Calculated properties

Within r2SCAN+U, NaUI6 (sodium uranium iodide) (space group C2) is found to have a maximum spin moment within an atomic sphere of 1.56 μB.
Within DFT-r2SCAN, In7Ga2 (space group P-31m) is found to have an imaginary part of the dielectric constant due to interband transitions at 0.5 eV of 44, an imaginary part of the dielectric constant due to interband transitions at 0.75 eV of 23, an imaginary part of the dielectric constant due to interband transitions at 1 eV of 36, an imaginary part of the dielectric constant due to interband transitions at 1.25 eV of 34, an imaginary part of the dielectric constant due to interband transitions at 1.5 eV of 29 and an imaginary part of the dielectric constant due to interband transitions at 2 eV of 35.
intermetallic SrNiIn3 (space group Pnma) was studied in DFT-r2SCAN, where its plasma frequency equals 3.23 eV, its v_F,rms equals 5.04 ×10⁵ m/s, its bulk resistivity × electron mean free path equals 25.7 ×10⁻¹⁶ Ω m², its ω_p,min equals 2.37 eV, its largest principal plasma frequency equals 4.29 eV and its product of resistivity and electron mean free path along the most favourable axis equals 15.2 ×10⁻¹⁶ Ω m².
Within DFT-HSE06, BaLa2S4 (barium lanthanum sulfide) (space group Pnma) is found to have a calculated E_g of 2.73 eV.
(C4H10O2N)Cl·H2O (space group P1) was studied in r2SCAN+rVV10, where its elastic tensor component C24 equals -2.5 GPa, its elastic tensor component C25 equals 0.6 GPa, its elastic tensor component C26 equals 0.2 GPa, its elastic tensor component C34 equals -0.8 GPa, its elastic tensor component C35 equals 0.2 GPa and its elastic tensor component C36 equals -3.5 GPa.
Within DFT-r2SCAN, Pa2S5 (protactinium sulfide) (space group C2/c) is found to have an avg. Bader vol. (Pa) of 18.1 Å^3 and an avg. Bader vol. (S) of 23.6 Å^3.
C12H16CuN4O4 (space group P21/c) was studied in r2SCAN+rVV10, where its μ_0M equals 0.034 T.
Within DFT-r2SCAN, Na2PdSiP2 (space group Ibam) is found to have an energy above the convex hull of 91 meV atom⁻¹, a crystal binding energy relative to isolated atoms of 3.43 eV atom⁻¹ and a density ρ of 3.71 g/cc.
GaIBr (space group P1) was studied in r2SCAN+rVV10, where its Ga 4s orbital occupancy per atom equals 1.1, its occupied Ga 4s band center relative to the valence band maximum equals -6.15 eV, its Ga 4p orbital occupancy per atom equals 1.7, its I 5p orbital occupancy per atom equals 5.1, its occupied I 5p band center relative to the valence band maximum equals -1.58 eV and its Br 4p orbital occupancy per atom equals 5.3.
NaAlP (space group C2/m) was studied in r2SCAN + spin-orbit coupling, where its electronic band gap at the r2SCAN+SOC level equals 0.70 eV.
Within DFT-r2SCAN, intermetallic ScMgZrZn (space group P4mm) is found to have an enthalpy of formation of -0.16 eV atom⁻¹.
Within r2SCAN+U, Li2TlCoO4 (lithium thallium cobalt oxide) (space group I-42m) is found to have a site-projected magnetic moment of Co of 2.85 μB and a site-projected magnetic moment of O of 0.19 μB.
Within DFT-r2SCAN, intermetallic Zr7Ag (space group Fm-3m) is found to have a volume-normalised absorption cross-section of a small spherical particle in water over 400–700 nm of 17 μm²/μm³ and a volume-normalised absorption cross-section of a small spherical particle in water over 700–1350 nm of 3.5 μm²/μm³.
KNa2TaS4 (space group Pmn21) was studied in r2SCAN+rVV10, where its SOC-corrected cohesive energy equals 4.27 eV atom⁻¹.
Within r2SCAN+rVV10, Pb2ScInBr8 (lead scandium indium bromide) (space group P2/m) is found to have an electric field gradient V_zz at In of 2.80 ×10²¹ V/m², an EFG asymmetry parameter η at the In site of 0.30, a magnitude of C_Q(In) of 52.3 MHz and a highest-frequency In NQR line of 8.65 MHz.
Within DFT-r2SCAN, AgMg(SeO3)2 (space group C2/m) is found to have a net magnetization of 0.00 μB per atom.